Computed values

β-Si$_{3}$N$_{4}$(10$\bar{1}$0) covered with NH$_{2}$ (4.5 nm⁻²) and NH (4.5 nm⁻²), band of the symmetric N-H stretch of hydrogen-bonded NH2 bonded to Si (one mode per cell) at the reacting site after the step N-H* + HfCl4 → N-HfCl3* + HCl, 1.3 nm² per periodic cell by GGA-PBEsol (remark: not checked against measurements; the product may have lower forms) -> infrared intensity (per cell, field normal to the surface) 1.4 km/mol
α-cristobalite SiO$_{2}$(101) surface with 4.9 single silanol groups per nm², band of the O-H stretch of hydrogen-bonded OH bonded to Si (one mode per cell) at the reacting site after the step O-SiMe3* + ZrCl4 → O-ZrCl3* + SiMe3Cl (earlier: SiMe3(NMe2) binds at O-H and loses NMe2 as HNMe2), 1.6 nm² per periodic cell by GGA-PBEsol (remark: not checked against measurements; the product may have lower forms) -> infrared intensity (per cell, field normal to the surface) 140 km/mol
amorphous InGaZnO4 with 6.9 OH per nm², band of the O-H stretch of OH bonded to two Zn (one mode per cell) at the reacting site before the step O-H* + Si(OEt)4 → O-Si(OEt)3* + EtOH, 1.2 nm² cell by GGA-PBEsol (remark: not checked against measurements; one small patch, and a learned potential made the glass; rough, from few k-points) -> infrared intensity (per cell, summed over both in-plane directions) 2.1 km/mol
Si(100)-(2×1):H with one H bonded to each Si of every dimer, band of the bend of CH bonded to two C (mixed with the C-C stretch of CH bonded to two C; the 2nd highest in wavenumber of 7 such; one mode per cell) at the reacting site after the step Si-H* + CoCp2 → Si-C5H5* + CoH(C5H5), 1.2 nm² per periodic cell by GGA-PBEsol (remark: not checked against measurements; the product may have lower forms) -> infrared intensity (per cell, field normal to the surface) 0.0 km/mol
a-HfO$_{2}$ surface at a coverage of 6.7 OH/nm², band of the Hf-O stretch of OH bonded to Hf (mixed with the bend of OH bonded to Hf; 2 modes per cell) at the reacting site before the step O-H* + HfCl4 → O-HfCl3* + HCl, 1.2 nm² per periodic cell by rev-vdW-DF2 (remark: not checked against measurements; one small patch, and a learned potential made the glass) -> infrared intensity (per cell, field normal to the surface) 51 km/mol